α-cristobalite SiO2(101) slab with single (Q3) silanols at a coverage of 4.9 nm⁻², Sb atom (in C10H28GeO2SbSi2; bonded to 2 Si and Ge) of the adsorbed product of the step O-Ge(OEt)3* + Sb(SiMe3)3 → O-Ge(OEt)2(Sb(SiMe3)2)* + SiMe3(OEt) (earlier: Ge(OEt)4 binds at O-H and loses OEt as EtOH), adsorbed at an areal density of 0.61/nm²
functional: PBEsol ΔSCF on r²SCAN+rVV10 geometries
remark: its lab check passed, but had no case like this; its calibration, in a metal, may not carry over; the product may have lower forms; less sure, as electrons probably drifted into a level that the hole pulls down
core-level Sb 3d5/2 binding energy (from the vacuum level of the adsorbate-free surface, calibrated to one measured line): 534.05 eV

amorphous CaMgSi2O6, one Ar atom
functional: r²SCAN on r²SCAN+rVV10 geometries
remark: not checked against measurements; a learned potential made the glass
solution energy at the lowest site (from the free gas, negative if bound, median over 5 cells): 0.92 eV

low-density a-InGaZnO4 (5.24 g/cm³) with interstitial Cl, EF at the CBM, referenced to ½Cl2
functional: r2SCAN meta-GGA
remark: a learned potential made the glass; not checked against measurements
standard deviation over sites of the formation energy (charge -1): 0.20 eV

oxidation of the Si–Ge bond in the SiGe cluster model Si(GeH3)(OH)F-GeH3 by HO2⁻ in water, explicit solvation by 3 extra waters, 1 molar etchant, oxidation in more than one elementary step
functional: ωB97M-V/SMD//B3LYP-D4
remark: this method missed its lab check; ωB97M-V's barriers for Ge and SiGe are far above those from measured etch rates
gas-phase electronic part of the Gibbs energy barrier at 25 °C: 77.3 kJ/mol
continuum solvation part of the Gibbs energy barrier at 25 °C: -23.0 kJ/mol
zero-point part of the Gibbs energy barrier at 25 °C: -8.3 kJ/mol
thermal enthalpy part of the Gibbs energy barrier at 25 °C: 0.9 kJ/mol
entropic (-TΔS) part of the Gibbs energy barrier at 25 °C: -0.8 kJ/mol

amorphous oxide of Ga and Zn in the atomic ratio 1:2, O atom (neighbours Ga at 1.87 Å (which has 4 O), Ga at 1.91 Å (4 O), Ga at 2.01 Å (5 O), Zn at 2.37 Å (4 O); 2.94 Å from the defect) at an O vacancy (charge 0; the missing O was bonded to 1 Ga and 2 Zn; nearest metals Ga at 1.5 Å, Zn at 1.5 Å, Zn at 1.9 Å, Ga at 3.0 Å and Zn at 3.3 Å)
functional: r²SCAN ΔSCF
remark: not checked against measurements; a learned potential made the glass
core-level O 1s binding-energy shift (relative to its element's mean in the defect-free film): 0.64 eV

N on O's site with added H near the interface of amorphous Al2O3 on β-Ga2O3(-201), 1.1 Å into the β-Ga2O3 from interface 1
functional: TASK
remark: one site in one model; the passivant doesn't stay bonded at the defect; includes a wider rearrangement of the stack; the same calculation in HSE06 missed its lab check
transition level above valence band of β-Ga2O3 (+2/0): 0.57 eV

initially clean Ir(100) after adsorption of 0.9 I atoms per nm², reaction I(g) → I(surface), surface area of 1.18 nm² per cell
functional: r²SCAN+rVV10
remark: this method missed its lab check
mean reaction energy (from zero up to this coverage): -3.84 eV

(0001)-oriented wurtzite Al0.86B0.14N between short-circuited nitrogen-terminated TaN(111) electrodes, rock-salt TaN contacts strained to fit a film 8 cation layers thick, ordered alloy with the less common cation in zigzag chains, single polarization domain
functional: TASK on r²SCAN+rVV10 geometries
remark: not checked against measurements; an electrode reconstructed; an interface reacted
out-of-plane electric field in the film (negative if it opposes the polarization): 5.3 MV/cm